DFT results

ZrPt2Ga [P42/mmc] by r²SCAN+SOC -> heat of formation -0.80 eV per atom
Mg2Ir2Ga3 [C2/m] by vdW-DF-C09 (remark: doubtful: it includes the strain energy of another functional's geometry) -> heat of formation -0.43 eV per atom
orthorhombic NiCo$_3$B$_2$ [#42] by PET-OMat-S (machine-learned potential) -> heat of formation -0.25 eV per atom
monoclinic Li$_3$MgPd$_4$Zn$_4$ [#8] by SevenNet-l3i5 (machine-learned potential) -> heat of formation -0.51 eV per atom
rhombohedral Hf$_2$Al$_2$NbN$_5$ [#166] by DFT (r2SCAN) -> heat of formation -1.44 eV per atom
orthorhombic ZrTaV$_4$ [#24] by PET-OMAD-S (machine-learned potential) -> heat of formation -0.01 eV per atom
tetragonal CsCuF$_4$ [#123] by SevenNet-0 (machine-learned potential) -> heat of formation -1.89 eV per atom
orthorhombic BaSiOSe$_2$ [#19] by DFT (r2SCAN) -> heat of formation -2.09 eV per atom
orthorhombic Sr$_2$SnBi$_2$ [#71] by RPA@r²SCAN -> heat of formation -0.72 eV per atom
tetragonal Pt$_2$TeSe [#123] by hybrid DFT (HSE06) (remark: doubtful: it includes the strain energy of another functional's geometry) -> heat of formation -0.16 eV per atom
Nb6C5S [P-31m] by DFT (r2SCAN) -> heat of formation -0.57 eV per atom
triclinic Zn$_5$HgSe$_6$ [#1] by DFT-PBEsol -> heat of formation -0.45 eV per atom
orthorhombic FeMo$_4$CoAl$_6$ [#38] by PET-OMat-S (machine-learned potential) -> heat of formation -0.08 eV per atom
Sn6Ge5Si5 [P3m1] by DFT-PBEsol -> heat of formation 0.11 eV per atom
monoclinic Cu$_2$CdSnSeTe$_3$ [#8] by DFT-PBEsol -> heat of formation -0.21 eV per atom
tetragonal TaW$_2$Mo$_5$ [#131] by WC (remark: doubtful: it includes the strain energy of another functional's geometry) -> heat of formation -0.07 eV per atom
hexagonal IrCo$_5$ [#189] by PET-OMat-S (machine-learned potential) -> heat of formation 0.01 eV per atom
tetragonal AuIn$_4$ [#88] by DFT-PBEsol -> heat of formation -0.12 eV per atom
cubic FeAu$_2$Ga [#225] by DFT-PBEsol (remark: not the ground state) -> heat of formation 0.06 eV per atom
monoclinic V$_8$CrMo$_3$ [#12] by MACE-MPA-0 (machine-learned potential) -> heat of formation -0.05 eV per atom
GaSBr [Amm2] by SevenNet-0+D3(BJ) (machine-learned potential) (remark: doubtful: it relaxed to a cell whose proportions differ from the given one's by over 8%) -> heat of formation -0.76 eV per atom
SrCuS2 [P4/mmm] by MS-B86bl -> heat of formation -1.00 eV per atom
Co3FeSe4S4 [C2/m] by rVV10 -> heat of formation -0.35 eV per atom
Cd2LuSbO6 [C2/m] by DFT (r2SCAN) -> heat of formation -2.11 eV per atom